DFT results

Compound  Space group  System  Theory  Remark  Result
adsorbed SiF + adsorbed H → adsorbed HF + adsorbed Si over Rh(100)  -  -  harmonic transition-state theory on rev-vdW-DF2  this method missed its lab check on barriers  200 °C forward rate constant per site at unit coverages, log10(k/s⁻¹) -9.4; 300 °C forward rate constant per site at unit coverages, log10(k/s⁻¹) -5.5; 400 °C forward rate constant per site at unit coverages, log10(k/s⁻¹) -2.7; log10 of the reverse rate constant in s⁻¹ at 300 °C, per site at unit coverages 9.7
a-In–Ga–Zn–O with cation ratio In:Ga:Zn = 1:1:4  -  Ga atom (bonded to 4 O; 2.94 Å from the defect) at an O vacancy (charge +2; the missing O was bonded to 1 In, 1 Ga and 2 Zn; nearest metals Zn at 2.1 Å, Zn at 2.3 Å, Ga at 2.3 Å, In at 2.6 Å and Ga at 2.9 Å)  r²SCAN  not checked against measurements; a learned potential made the glass; without the cell's charged background, about 0.2 eV higher per unit of positive charge; with the core hole its sign may differ  initial-state contribution to the Ga 1s binding energy shift from the average over Ga atoms in the defect-free film 0.37 eV; initial-state Ga 1s core-level binding energy shift relative to the same atom in the defect-free structure 0.13 eV
α-cristobalite SiO2(101) slab bearing 4.9 single silanols (≡Si-OH) per square nanometer of surface  -  band of the C-C stretch of CH2 bonded to two C (mixed with the bend of CH bonded to two C and Ir; 2 modes per cell) at the reacting site after the step O-H* + Ir(MeCp)(chd) → O-Ir(chd)* + MeCpH (chd = 1,3-cyclohexadiene), cell area 1.6 nm²  GGA-PBEsol  the product may have lower forms  average length of the bonds undergoing the stretching vibration 1.516 angstrom
wurtzite GaN  -  N–Fe defect pair (N_i–Fe_Ga), charge 0, spin 2, about Cs symmetry, nucleus: Ga with 4 N at 1.86 to 1.92 Å, 3.49 Å from the atom with the most spin  PBEsol on HSE06 geometries  the isotropic part lacks core polarization  isotropic hf interaction constant a of ⁶⁹Ga -10.9 MHz; ⁶⁹Ga anisotropic hyperfine parameter b (A∥ = a + 2b) -0.87 MHz
CH3OH* → CH3O* + H* on Ru(10-15) at a p-cymene precoverage of 0.6 nm⁻²  -  1.69 nm² cell, cymene: p-cymene  harmonic transition-state theory on rev-vdW-DF2  this method missed its lab check on clean surfaces' barriers; the search may have missed a lower arrangement of the layer  200 °C forward rate constant, log10(k/s⁻¹) 9.5; 300 °C forward rate constant, log10(k/s⁻¹) 10.2; 400 °C forward rate constant, log10(k/s⁻¹) 10.7; log10 of the reverse rate constant in s⁻¹ at 300 °C, per site at unit coverages 0.4
hydrogen-terminated silicon (110) surface with a single hydrogen atom on every outermost silicon atom  -  ordered monolayer of the alkyne C20H38 (Si-H* + R-C≡CH → Si-CH=CHR*, R = octadecyl), packing density 3.19 molecules/nm², 2 per supercell  r2SCAN+rVV10 on rev-vdW-DF2 geometries  this kind of calculation missed its lab check; such changes were mostly too negative  work function shift ΔΦ on coating (vacuum-level step, excluding band bending) -0.78 eV
β-Si3N4(0001) with 6.0 OH and 6.0 NH per nm²  -  etch step (*N)2SiF2 + HF(g) + H2O(g) → (*N)SiF3 + *NH + H2O(g) (HF breaking the Si-N back bond, with H2O as the proton's relay; once the site has reacted with 1 HF; the site also has a dative bond to *NH2), 1.50 nm² cell  rev-vdW-DF2//r2SCAN+rVV10  not checked against measurements; other bonds change too; the surface is metastable, as it has a lower form  E(separated products) − E(separated reactants) at the best site found -1.61 eV
monoclinic HfO2  -  vacancy–vacancy defect pair (VO–VHf), O site, CN = 3 (Hf), d_avg = 2.08 Å, M = 2 μB (q = +2), 1 μB (q = +1)  r²SCAN  one charge would lose its carrier to a band  mass-weighted displacement ΔQ between charge states +2 and +1 2.89 amu^½ Å; largest atomic displacement between the +2 and +1 charge states 0.15 angstrom
amorphous In-Ga-Zn oxide (In:Ga:Zn = 1:3:2)  -  O vacancy holding one H (charge 0; as H on metal; the missing O was bonded to 1 In and 2 Ga; nearest metals Ga at 1.7 Å, In at 2.2 Å, Ga at 2.8 Å, Ga at 2.8 Å and Ga at 3.3 Å)  r²SCAN  not checked against measurements; a learned potential made the glass; this form is never the stable one in HSE06  square root of the second central moment of the full EPR spectrum due to In, Ga and H hyperfine interactions 139.5 mT; standard deviation of the full EPR spectrum due to In, Ga and H hyperfine splittings excluding the largest-contributing nucleus 9.4 mT; spin participation ratio (as a fraction of a cell of about 170 atoms) 0.025
untwisted (0°) bilayer GaS under in-plane interlayer translation from AbbA BccB to AbbA CaaC  -  layers pressed together at 8 GPa, registry given from bottom to top, anions as capital letters  optB86b-vdW  not checked against measurements; this method probably binds layers somewhat too strongly  sliding energy barrier 73.21 meV per unit cell; lateral sliding barrier divided by the in-plane cell area 6.552 meV Å⁻²
Rh1 Si1  Pnma  substitutional In on the Si site (InSi)  RPBE on r2SCAN geometries  not checked against measurements  heat of solution of indium (references: bulk In and bulk Si) 1.96 eV
vapour-phase abstraction Al(CH3CH(CH3)O)(CH3)2 + Br → Al(CH3C(CH3)O)(CH3)2 + HBr  -  -  collision-limit rate theory on PBE0-D3(BJ)//ωB97X-D3(BJ)  no saddle was found, and the real rate may be far lower; the pair may be trapped as a complex  log10 k∞ at 100 °C (upper limit, k∞ in cm³ molecule⁻¹ s⁻¹) -9.7; log10 k∞ at 200 °C (upper limit, k∞ in cm³ molecule⁻¹ s⁻¹) -9.5; log10 k∞ at 300 °C (upper limit, k∞ in cm³ molecule⁻¹ s⁻¹) -9.5; log10 k∞ at 400 °C (upper limit, k∞ in cm³ molecule⁻¹ s⁻¹) -9.4
4H-SiC  -  substitutional W on the C site (WC), 4H, C(h) site, q = +2, W off-site in an interstitial-vacancy-like geometry  PBEsol (partly with r2SCAN force constants) + T-matrix  not checked against measurements; the defect's scattering is probably a little low; a charged defect's resonance can depend on the cell's size; from a small supercell, whose images affect the defect strongly  lowest resonance frequency of phonon scattering from scattering phase shifts, sharp and broad resonances alike 2.3 THz
Pbca ZrO2 with 6.25% Al on the cation sublattice, charge-compensating vacancies on 1.56% of O sites and plane-by-plane dopant filling of adjacent cation planes perpendicular to the polar phase's c axis  -  Zr30Al2O63 supercell, zero stress  r²SCAN  not checked against measurements  shortest lattice parameter of the pseudocubic cell 5.032 angstrom; intermediate pseudocubic lattice parameter 5.080 angstrom; length of the longest pseudocubic cell edge 5.237 angstrom
GaAs  F-43m  Mn on Ga's site at the Ga core of the perfect 60° dislocation, Burgers vector 1/2⟨110⟩, line along ⟨110⟩, glide plane (111), core structure: glide set, with a 5/7 ring and a single period, one defect per 16.0 Å of line  r²SCAN  not checked against measurements  charge transition level ε(0/-1) in the bulk, relative to the VBM 0.11 eV
amorphous In-Ga oxide (In:Ga = 1:5)  -  O atom (bonded to 2 In and 2 Ga at 1.95 to 2.25 Å), defect-free, quenched sample 4  LAK on r2SCAN geometries  such values missed their lab check; a learned potential made the glass  ¹⁷O NMR quadrupolar coupling parameter C_Q 2.42 MHz
reaction Zr(CH3)(Cp)* → Zr(CH3)* + (Cp)* on Al-terminated D023-ZrAl3(110)  -  -  rev-vdW-DF2  this method puts whole depositions too far uphill  energy change of the surface reaction, each species adsorbed on its own 1.54 eV
amorphous Al2O3 between TaN(001) electrodes with 4.8 more O per nm²  -  Ta atom (bonded to 5 N at 2.05 to 2.18 Å; 2.2 Å from the defect's centre; in the electrode's outer plane) at an O vacancy (2.0 Å into the amorphous Al2O3 from the electrode's outer plane) in a stack  r2SCAN ΔSCF  atoms' shifts narrowly missed their lab check; one small model of the interface; the stack has a lower, rebuilt form; includes a wider rearrangement of the stack  Ta 4f XPS binding energy difference (solid vs. Fermi level minus gas-phase TaF5 vs. vacuum level) -11.37 eV; shift in the tantalum 4f binding energy from its average in the interior of the electrode in the structure without the defect 0.37 eV
interstitial O near the interface of HfSiO4 on Si(001)  -  0.5 Å into the Si from interface 2, the lower (001) face of Si against HfSiO4, bonded to 2 Si at charge 0, Fermi level at the VBM of Si, against O2 molecules  r²SCAN  one site in one model; not checked against measurements  defect formation energy E_f for q = 0 -4.39 eV
reaction Si(CH3)2(OCH(CH2N(CH3)2)(CH3))* → dmap* + Si(CH3)2* on Ni(111)  -  dmap: 1-dimethylamino-2-propoxide  harmonic transition-state theory on rev-vdW-DF2  this method missed its lab check on barriers  200 °C forward rate constant, log10(k/s⁻¹) 5.3; 300 °C forward rate constant, log10(k/s⁻¹) 6.7; 400 °C forward rate constant, log10(k/s⁻¹) 7.7; log10 of the reverse rate constant in s⁻¹ at 300 °C, per site at unit coverages 6.7
V_O–H complex near the m-HfO2(001)/a-SiO2 interface  -  6.2 Å into the a-SiO2 from interface 1  HSE06  one site in one model; the passivant doesn't stay bonded at the defect; this method missed its lab check  isotropic Si-29 hyperfine coupling constant of the atom with the largest spin density, charge state +2 -633.9 MHz
(Zn, Zr) co-doped layered hexagonal AlN with 8.33% Zn and 8.33% Zr on the cation sites, layers held flat  -  epitaxial constraint: wurtzite-phase (0001), biaxial strain -2%, single quasirandom configuration, Al40Zn4Zr4N48  HSE06 on r2SCAN+rVV10 geometries  not checked against measurements  energy relative to the wurtzite film 497.2 meV per formula unit
the reaction Al(C2H5)2(Cp)* → Al(C2H5)(Cp)* + C2H5* on Al-terminated NiAl(100)  -  -  rev-vdW-DF2  this method puts whole depositions too far uphill; an adsorbate's ring lies on the surface, and has nearly left its metal  energy change of the surface reaction, each species adsorbed on its own -0.33 eV
α-Al2O3  R-3c  Zr on Al's site next to Zr on Al's site, charge -1, spin 1/2, about Ci symmetry, nucleus: Al with 6 O at 1.85 to 2.00 Å, 3.55 Å from the atom with the most spin, mean of 2 alike  DD-PBE0 on HSE06 geometries  the isotropic part lacks core polarization  isotropic component of the aluminum-27 hyperfine interaction 6.84 MHz; ²⁷Al anisotropic hyperfine constant b (A∥ = a + 2b) 0.53 MHz
polar orthorhombic (Pca21) HfO2 with Er on 6.25% of the cation sites and compensating vacancies on 1.56% of the O sites  -  (001) film under -2% biaxial strain, one quasirandom Hf30Er2O63 supercell, lowest of the unconstrained polarization-reversal paths found, 32 f.u. reversed  HSE06 on r2SCAN+rVV10 geometries  4f levels left out  calculated band gap (at the transition state) 5.09 eV
free-standing rutile (P42/mnm) TiO2(001) slab with 10 cation layers  -  2×2 supercell of 84 Å², on each face 4 O sites each replaced by 2 F  PBEsol on r2SCAN+rVV10 geometries  not checked against measurements  surface energy per unit area (mean of both faces, relative to the crystal and free HF and H2O at 0 K) -0.17 J/m^2; reaction energy relative to the bare film per O replaced by 2 F, consuming HF and releasing H2O (negative if favorable) -1.944 eV; size of the vacuum-level shift from one face to the other 0.02 eV
decomposition CH2NH* → CH2* + NH* on θ-CuAl2(101) with Al/Cu termination  -  -  harmonic transition-state theory on r2SCAN+rVV10//rev-vdW-DF2  the same calculation in rev-vdW-DF2 missed its lab check on barriers  200 °C forward rate constant, log10(k/s⁻¹) 0.6; 300 °C forward rate constant, log10(k/s⁻¹) 2.9; 400 °C forward rate constant, log10(k/s⁻¹) 4.5; log10 of the reverse rate constant in s⁻¹ at 300 °C, per site at unit coverages -1.8; base-10 logarithm of the reactive sticking coefficient at 300 °C 0.0
gaseous CrO2H(NMe2)  -  name: (dimethylamido)hydridodioxochromium  ωB97M-V without VV10//ωB97X-D3(BJ)  -  permanent dipole moment (PDM) 5.14 D
amorphous-phase InGaZnO4  -  reaction In-O + HF → In-F + H-O of one molecule with one In-O bond, mean of representative bonds, n = 3  r2SCAN on r2SCAN+rVV10 geometries  the same calculation in r2SCAN+rVV10 missed its lab check on reaction energies; a learned potential made the glass; the search is unsure in glasses with a metal; at some sites the attacked bond doesn't fully break  energy change on reaction, starting from the free gas and the gas-free glass (negative when favoured) 0.03 eV
interstitial ruthenium within the layer of free-standing single-layer 2H-MoS2  -  -  r2SCAN+rVV10 with spin–orbit coupling  the same atoms are lower as another defect; such values missed their lab check  (+/0) donor level above the valence band 0.22 eV; (+/0) donor level below the conduction band 1.51 eV; Fermi-level position of the +1/0 charge-state transition, with the vacuum level as zero -5.90 eV; (0/-) acceptor level above the valence band 2.31 eV; (0/-) acceptor level below the conduction band -0.58 eV; Fermi-level position of the 0/-1 charge-state transition, with the vacuum level as zero -3.81 eV
one magnesium atom incorporated on the cobalt sublattice of CoSi2 at 1.9 Å below the Co/Si-terminated (110) face  -  magnesium relaxes away from the ideal site  RPBE on rescaled rev-vdW-DF2 geometries  the same calculation in rev-vdW-DF2 missed its lab check on pure metals; a host atom moved far off its site; metastable, as the impurity lies over 1 eV lower away from the site  formation energy of substitutional Mg on the Co site, referenced to solid Mg and ferromagnetic solid Co 2.11 eV; segregation energy relative to the equivalent site 3.8 Å below the surface (negative if this site is favored) -1.00 eV
Pca2_1 ZrO2:Mg with 3.12% Mg on the cation sublattice and 1.56% compensating plus 3.12% uncompensated V_O on the O sublattice  -  zero external stress, single Zr31MgO61 SQS cell, concerted ferroelectric switching via tetragonal geometry  LDA  not checked against measurements  switching barrier Eb 40.4 meV per formula unit; end-point energy difference of the switching path (final minus initial) at fixed dopant arrangement 19.3 meV per formula unit; ferroelectric polarization Ps along c, half of the total reversal 2P_s 52.2 μC/cm2